{"formula": "Cd4Zn3S4Se3", "sg": "R3m", "case": "N substituting for S (site 3 of 4), 1 in 12", "xc": "r2SCAN+rVV10", "remark": "doubtful: it includes the strain energy of another functional's geometry", "substitutional energy [eV]": 3.7}
{"formula": "sudovikovite (platinum(IV) selenide)", "case": "Y substitutional on Pt, 1 out of 9", "xc": "LDA", "remark": "doubtful: it includes the strain energy of another functional's geometry", "substitutional energy [eV]": -1.7}
{"formula": "Y2Se3", "sg": "C2/c", "case": "(010) surface, 18.0 Å film", "xc": "WC", "remark": "doubtful: it includes the strain energy of another functional's geometry", "surface formation energy [J/m2]": 0.5}
{"formula": "WMo7N4", "sg": "Pmm2", "case": "neutral W-on-Mo antisite (site 7 of 7), 24-atom cell", "xc": "r2SCAN", "near-Fermi-level density of states (DOS, window half-width ≈ 0.4 eV) [states/eV per atom]": 0.581}
{"formula": "nickel(II) aluminate", "sg": "Fd3̄m, cubic", "case": "Ge substitutional on Al, 1 out of 16", "xc": "r2SCAN", "remark": "doubtful: the cells may be in different spin or electronic states, so their differences needn't come from the stated change", "substitutional energy [eV]": 1.5}
{"formula": "Ag5Cu3", "sg": "P4mm", "case": "Zn substituting for Cu (site 1 of 3), 1 in 12", "xc": "PBEsol", "substitutional energy [eV]": -0.4}
{"formula": "Al₁₁Co", "sg": "P3̄m1, trigonal", "case": "neutral Al-on-Co antisite, Co-rich case, periodic cell with 48 atoms", "xc": "PET-OMat-S (machine-learned potential)", "E_f [eV]": 0.9}
{"formula": "WVS2Se2", "sg": "Pm", "case": "neutral S interstitial, 24-atom cell, from the pure elements", "xc": "PET-OMat-S (machine-learned potential)", "remark": "doubtful: it includes the strain energy of another functional's geometry", "E_f [eV]": 1.9}
{"formula": "Fe₂YGe₂(1 0 0) slab", "sg": "I4/mmm, tetragonal", "case": "film 5.9 angstroms in thickness", "xc": "PBEsol", "total magnetic moment per atom [Bohr magnetons per atom]": 0.7}
{"formula": "Ag4Au5Cu", "sg": "P2/m", "xc": "MS-B86bl", "remark": "doubtful: it includes the strain energy of another functional's geometry", "enthalpy of mixing ΔH_mix from the P2/m end members Ag₉Cu and Au₉Cu [meV/atom]": -67.53}
{"formula": "W₃TaS₇Se", "sg": "Pm, monoclinic", "case": "P substitutional on S (site 5 of 7), 1 out of 28", "xc": "r2SCAN+D3(BJ)", "lattice parameter a [angstrom]": 5.593, "lattice constant b [angstrom]": 3.225, "cell length c [angstrom]": 12.36, "doped-site bond distance d_avg, averaged over the 3 nearest neighbours [angstrom]": 2.433, "per-atom volume change ΔV/V_0 [%]": -0.083}
{"formula": "IrRuMo₄W₂", "sg": "Pmmm, orthorhombic", "xc": "PBEsol", "ΔH_f [eV/atom]": 0.0}